Calculated properties

rev-vdW-DF2 gives a freestanding sheet of ordered GaSe0.5S0.5 (space group R3m, #160) (1-layer slab) (remark: doubtful) an ionization energy of 6.1 eV.

TASK gives a (100) slab of SrCaGe (space group P4/nmm, #129) (film 17.1 angstroms in thickness) an ionization energy of 2.5 eV.

PBEsol+D3(BJ) gives a (100) slab of KAgSe (space group P4/nmm, #129) (film 8.9 angstroms in thickness) an ionization energy of 3.3 eV.

DFT-HSE06 predicts that a (010) slab of InGaPAs (space group Pmm2, #25) (film 18.3 angstroms in thickness) has an ionization energy of 5.3 eV.